Computed values

[r²SCAN+rVV10//rev-vdW-DF2] the reaction (CH3)2NNH2* → CH3N(CH2)NH2* + H* on Mo(110) precovered with 1.7 C6H6 per nm², 1.75 nm² cell (remark: the same calculation in rev-vdW-DF2 missed its lab check on clean surfaces' barriers; any barrier to entering the layer is left out): saddle-point energy with respect to the gaseous reactant = -1.13 eV
[harmonic transition-state theory on r²SCAN+rVV10//rev-vdW-DF2] the reaction CH3OH* → CH2OH* + H* on Rh(111) precovered with 11.9 O per nm², 1.01 nm² cell (remark: the same calculation in rev-vdW-DF2 missed its lab check on clean surfaces' barriers; the barrier may be too high, as the path starts above the reactants' lowest state; any barrier to entering the layer is left out; the slab's lower magnetic state isn't used): log10 of the probability of reaction per impinging gas molecule at 300 °C, provided the layer does not block it = -3.7
[PBEsol on HSE06 geometries] wurtzite gallium(III) nitride, iron–nitrogen defect pair (Fe_{Ga}–Nᵢ), charge 0, spin 2, about Cs symmetry, nucleus: Ga with 4 N at 1.94 to 1.96 Å, 3.16 Å from the atom with the most spin, mean of 2 alike: ⁶⁹Ga quadrupole coupling constant = -4.23 MHz, Voronoi atomic spin population ρ = 0.014 electrons
[HSE06 + one-dimensional multiphonon theory] cubic diamond (carbon), carbon interstitial (Cᵢ), net spin 1 μB at charge -1 and 0 μB at charge -2, in a metastable form at charge -2 (remark: one charge would lose its carrier to a band; from an extrapolated curve; such values missed their lab check badly, and real capture can be far faster): direct nonradiative multiphonon electron capture cross section at T = 300 K, initial charge state -1 = 1.2e-19 cm², direct nonradiative multiphonon electron capture cross section at T = 150 K, initial charge state -1 = 2.7e-21 cm², direct nonradiative multiphonon electron capture cross section at T = 450 K, initial charge state -1 = 7.4e-19 cm², direct multiphonon electron capture coefficient at 300 K for the defect in charge state -1 = 2.1e-12 cm³/s, local Arrhenius activation energy of the electron-capture cross-section σn at about 300 K, trap charge -1 before capture = 0.13 eV
[r²SCAN+rVV10] slab model of the orthorhombic Pca21 Hf₀.₅Zr₀.₅O₂ (011) surface (free-standing, 12 cation layers), polar axis c, Hf and Zr in alternate planes, bare (remark: not checked against measurements; it may have no barrier to the lower form; only metastable; the k-mesh can miss a band edge): ionization energy at the positive polar face = 3.39 eV, VBM depth below the vacuum level of the negative polar face = 6.39 eV, χ (P⁺ surface) = 1.80 eV, electron affinity χ of the negatively poled surface = 4.79 eV, calculated E_gap (counting any surface states) = 1.59 eV
[ωB97X-D3(BJ)] gas-phase formation of Nb(SiH₃)F₄ and SiH₃F from NbF₅ and Si₂H₆ by silylation: S(products) − S(reactants) at 298 K and 1 bar = 15.4 J/(mol K)
[PBEsol on r²SCAN geometries] CuAl₂ (copper dialuminide) (I4/mcm, #140), iridium diffusing by the vacancy mechanism, starting from Ir on Al's site and a vacancy of Al, whose lowest pair has Ir moved to Cu's site (remark: not checked against measurements; a lower, disordered structure isn't counted; the host rearranges differently round the pair and the lone vacancy): Eb(solute–vacancy), with Eb > 0 for attraction = 0.31 eV
[HSE06 on r²SCAN geometries] amorphous 3:1:1 indium-gallium-zinc oxide, O atom (bonded to 2 In and 1 Ga at 1.86 to 2.19 Å), defect-free, quenched sample 8 (remark: such values missed their lab check; a learned potential made the glass): ¹⁷O quadrupole coupling C_Q (eQV_zz/h) = 5.63 MHz